| compound | symmetry | system | method | ω at 50% κ_ph accumulation (100 nm grains) [cm⁻¹] | ω at 90% κ_ph accumulation (100 nm grains) [cm⁻¹] |
|---|---|---|---|---|---|
| rhombohedral Ba7Ti2Nb4O21 | R-3m | T = 600 K | r2SCAN meta-GGA | 62 | 303 |
| SrGa2Se2S2 | Cccm | at 300 K | r2SCAN+rVV10 | 53 | 164 |
| calcite-type AlBO3 | R-3c | T = 600 K | r2SCAN meta-GGA | 244 | 416 |
| spinel MnCr2S4 | - | T = 300 K | r2SCAN meta-GGA | 86 | 197 |
| rhombohedral MnIn2TiO6 | R3 | T = 300 K | r2SCAN+U | 77 | 175 |
| monoclinic Ag3SnP7 | P21/m | T = 600 K | r2SCAN meta-GGA | 40 | 124 |
| CaSe2 | I4/mcm | at 600 K | r2SCAN meta-GGA | 68 | 133 |
| CrNbF6 | P-1 | at 300 K | r2SCAN+U | 59 | 340 |
| orthorhombic Ba2ZnS3 | Pnma | T = 600 K | r2SCAN+rVV10 | 43 | 101 |
| monoclinic BiScO3 | - | T = 300 K | r2SCAN meta-GGA | 67 | 283 |
| chalcopyrite NaPN2 | - | T = 600 K | r2SCAN meta-GGA | 160 | 506 |
| triclinic Ba2PN3 | P-1 | T = 300 K | r2SCAN meta-GGA | 58 | 373 |
| BaMgO2 | Cmcm | at 300 K | r2SCAN meta-GGA | 109 | 394 |
| rhombohedral Zn2FeSbO6 | R3 | T = 300 K | r2SCAN+U | 83 | 235 |
| DyMnO3 | Pnma | at 300 K | r2SCAN+U | 81 | 403 |
| thorium brannerite (ThTi2O6) | - | T = 300 K | r2SCAN meta-GGA | 116 | 408 |
| rhombohedral Zn2InSbO6 | R3 | T = 300 K | r2SCAN meta-GGA | 78 | 214 |
| brannerite-type CdV2O6 | - | T = 600 K | r2SCAN meta-GGA | 144 | 688 |
| hexagonal LaInO3 | P63cm | T = 600 K | r2SCAN meta-GGA | 63 | 140 |
| VSbSe3 | Pnma | at 300 K | r2SCAN+rVV10 | 53 | 114 |
| monoclinic Ca2CdTeO6 | P21/c | T = 300 K | r2SCAN meta-GGA | 70 | 284 |
| rhombohedral Sr3FeScO6 | R-3c | T = 600 K | r2SCAN+U | 94 | 336 |
| tetragonal RbInTe2 | I4/mcm | T = 300 K | r2SCAN+rVV10 | 38 | 89 |
| Li4Be3(AsO4)3Cl | P-43n | at 600 K | r2SCAN meta-GGA | 68 | 138 |